First-principles data

| Formula | Symmetry | System | Theory | Result |
|---|---|---|---|---|
| FeTi2S4 (iron titanium sulfide) | C2/m | - | LDA | volume 14.3 Å³ per atom |
| γ-titanium monoaluminide(1 0 1) surface | P4/mmm | t_film = 9.2 Å | r2SCAN | surface energy 1.87 J/m² |